Simulation summary

## wurtzite beryllium telluride (space group P6_3mc)
r²SCAN results
highest longitudinal piezoelectric constant e: 0.37 C/m2
maximum d_33 over all directions: 3.0 pC/N
largest piezoelectric shear constant d: 3.9 pC/N
magnitude of d_h: 0.5 pC/N
piezoelectric voltage constant g_33 maximized over crystal orientation: 40.2 mV m/N
highest thickness coupling coefficient k_t²: 1.3 %

## Al10Ge2O19 (space group Cmc2_1)
r²SCAN results
highest longitudinal piezoelectric constant e: 0.19 C/m2
maximum d_33 over all directions: 1.2 pC/N
largest piezoelectric shear constant d: 2.2 pC/N
magnitude of d_h: 1.0 pC/N
piezoelectric voltage constant g_33 maximized over crystal orientation: 18.3 mV m/N
highest thickness coupling coefficient k_t²: 0.2 %

## BaO4Sn3 (space group P-62c)
r²SCAN results
highest longitudinal piezoelectric constant e: 0.16 C/m2
maximum d_33 over all directions: 7.6 pC/N
largest piezoelectric shear constant d: 15.2 pC/N
magnitude of d_h: 0.0 pC/N
piezoelectric voltage constant g_33 maximized over crystal orientation: 70.4 mV m/N
highest thickness coupling coefficient k_t²: 0.5 %

## CuGeInS4 (space group I-4)
r²SCAN results
highest longitudinal piezoelectric constant e: 0.25 C/m2
maximum d_33 over all directions: 4.7 pC/N
largest piezoelectric shear constant d: 15.0 pC/N
magnitude of d_h: 0.0 pC/N
piezoelectric voltage constant g_33 maximized over crystal orientation: 54.8 mV m/N
highest thickness coupling coefficient k_t²: 0.9 %

## Tl3AsSe3 (space group R3m)
r2SCAN+rVV10 and r2SCAN results
highest longitudinal piezoelectric constant e: 0.82 C/m2
maximum d_33 over all directions: 43.3 pC/N
largest piezoelectric shear constant d: 43.3 pC/N
magnitude of d_h: 10.2 pC/N
piezoelectric voltage constant g_33 maximized over crystal orientation: 196 mV m/N
highest thickness coupling coefficient k_t²: 9.4 %

## Gd3GaO6 (space group Cmc21)
r2SCAN and HSE06 results
highest longitudinal piezoelectric constant e: 0.25 C/m2
maximum d_33 over all directions: 2.4 pC/N
largest piezoelectric shear constant d: 6.0 pC/N
magnitude of d_h: 0.5 pC/N
piezoelectric voltage constant g_33 maximized over crystal orientation: 18.6 mV m/N
highest thickness coupling coefficient k_t²: 0.2 %

## Ba3Fe2TiO9 (space group P63mc)
r2SCAN+U and HSE06 results
highest longitudinal piezoelectric constant e: 1.82 C/m2
maximum d_33 over all directions: 6.8 pC/N
largest piezoelectric shear constant d: 5.0 pC/N
magnitude of d_h: 7.1 pC/N
piezoelectric voltage constant g_33 maximized over crystal orientation: 21.3 mV m/N
highest thickness coupling coefficient k_t²: 3.9 %

## rippite (KNbO7Si2)
r²SCAN results
highest longitudinal piezoelectric constant e: 1.30 C/m2
maximum d_33 over all directions: 13.0 pC/N
largest piezoelectric shear constant d: 11.2 pC/N
magnitude of d_h: 9.6 pC/N
piezoelectric voltage constant g_33 maximized over crystal orientation: 166 mV m/N
highest thickness coupling coefficient k_t²: 19.4 %

## trilithium niobate (space group Pmn2_1)
r²SCAN results
highest longitudinal piezoelectric constant e: 1.30 C/m2
maximum d_33 over all directions: 43.0 pC/N
largest piezoelectric shear constant d: 45.1 pC/N
magnitude of d_h: 14.0 pC/N
piezoelectric voltage constant g_33 maximized over crystal orientation: 331 mV m/N
highest thickness coupling coefficient k_t²: 28.4 %

## BaAl4Se7 (space group Pc)
r2SCAN+rVV10 and r2SCAN results
highest longitudinal piezoelectric constant e: 0.44 C/m2
maximum d_33 over all directions: 10.4 pC/N
largest piezoelectric shear constant d: 15.9 pC/N
magnitude of d_h: 1.1 pC/N
piezoelectric voltage constant g_33 maximized over crystal orientation: 86.0 mV m/N
highest thickness coupling coefficient k_t²: 2.6 %

## Cu2MgTiSe4 (space group I-42m)
r²SCAN results
highest longitudinal piezoelectric constant e: 0.07 C/m2
maximum d_33 over all directions: 1.3 pC/N
largest piezoelectric shear constant d: 6.9 pC/N
magnitude of d_h: 0.0 pC/N
piezoelectric voltage constant g_33 maximized over crystal orientation: 11.4 mV m/N
highest thickness coupling coefficient k_t²: 0.0 %

## Al2SrTe4 (space group I422)
r2SCAN+rVV10 and r2SCAN results
highest longitudinal piezoelectric constant e: 0.00 C/m2
maximum d_33 over all directions: 0.0 pC/N
largest piezoelectric shear constant d: 3.6 pC/N
magnitude of d_h: 0.0 pC/N
piezoelectric voltage constant g_33 maximized over crystal orientation: 0.0 mV m/N
highest thickness coupling coefficient k_t²: 0.0 %